First-principles data

LiTlCdO3 (space group Imm2) (metal: Li) was studied in r2SCAN, where its cathodic limit vs. Li equals 2.58 V, its first-step Li uptake capacity equals 67 mAh/g, its oxidation potential vs. Li metal equals 3.06 V and its first-step Li extraction capacity equals 72 mAh/g.